Computed values

Cu(111) (clean) vs. a-SiO₂ (4.1 OH nm⁻²), initial uptake of dichlorobis(cyclopentadienyl)hafnium after the inhibitor (dimethylamino)trimethylsilane (100 Pa; a full layer wherever it stays), precursor pressure of 10 Pa by transition-state theory on r²SCAN+rVV10 (no better than guessing on published processes) (remark: this method missed its lab check on sticking probabilities; first steps on ideal surfaces, not a film's selectivity; one patch of a glass that a learned potential made; the limits are for a further step that takes 1 s or no time; the reference surface relaxed to a lower form; the slab has a lower form; this approach missed its lab check on selectivity; uptake on Cu(111) may be too high; uptake on SiO2 may be too high) => log10 uptake-rate ratio, Cu(111) over SiO₂, at 150 °C (lower bound) 29.7, log10 uptake-rate ratio, Cu(111) over SiO₂, at 250 °C (lower bound) 22.6, log10(uptake rate on Cu(111) / uptake rate on SiO₂) at 150 °C, upper limit 32.9, log10(uptake rate on Cu(111) / uptake rate on SiO₂) at 250 °C, upper limit 27.9